First-principles data

MgNi2Al2 [P4/mbm] | r2SCAN | absorption of a small sphere in water (400 to 700 nm): 15 μm²/μm³ | absorption of a small sphere in water (700 to 1350 nm): 5.8 μm²/μm³
Y8As3PSe4 [R-3m] | r2SCAN | absorption of a small sphere in water (400 to 700 nm): 8.3 μm²/μm³ | absorption of a small sphere in water (700 to 1350 nm): 27 μm²/μm³
La$_2$Pd$_3$Sn$_2$ [C2/m] | r2SCAN | absorption of a small sphere in water (400 to 700 nm): 18 μm²/μm³ | absorption of a small sphere in water (700 to 1350 nm): 5.1 μm²/μm³
Mo$_4$GaSnC$_2$ [P-6m2] | r2SCAN | absorption of a small sphere in water (400 to 700 nm): 14 μm²/μm³ | absorption of a small sphere in water (700 to 1350 nm): 4.5 μm²/μm³
FeIr$_2$ [I4/mmm] | r2SCAN | absorption of a small sphere in water (400 to 700 nm): 8.1 μm²/μm³ | absorption of a small sphere in water (700 to 1350 nm): 2.3 μm²/μm³
Mg2Ru12P7 [P-6] | r2SCAN | absorption of a small sphere in water (400 to 700 nm): 11 μm²/μm³ | absorption of a small sphere in water (700 to 1350 nm): 3.4 μm²/μm³
MoAl$_5$ [R-3c] | r2SCAN | absorption of a small sphere in water (400 to 700 nm): 8.1 μm²/μm³ | absorption of a small sphere in water (700 to 1350 nm): 2.7 μm²/μm³
Hf$_6$O [P-31m] | r2SCAN | absorption of a small sphere in water (400 to 700 nm): 12 μm²/μm³ | absorption of a small sphere in water (700 to 1350 nm): 4.8 μm²/μm³
HfRh$_2$Cu [Fm-3m] | r2SCAN | absorption of a small sphere in water (400 to 700 nm): 14 μm²/μm³ | absorption of a small sphere in water (700 to 1350 nm): 4.2 μm²/μm³
NaIr2Ga2 [P4/mbm] | r2SCAN | absorption of a small sphere in water (400 to 700 nm): 20 μm²/μm³ | absorption of a small sphere in water (700 to 1350 nm): 6.9 μm²/μm³
NiRh$_5$Zn$_6$ [Immm] | r2SCAN | absorption of a small sphere in water (400 to 700 nm): 19 μm²/μm³ | absorption of a small sphere in water (700 to 1350 nm): 7.5 μm²/μm³
Ru$_2$CrAl [P4/mmm] | r2SCAN | absorption of a small sphere in water (400 to 700 nm): 10 μm²/μm³ | absorption of a small sphere in water (700 to 1350 nm): 3.4 μm²/μm³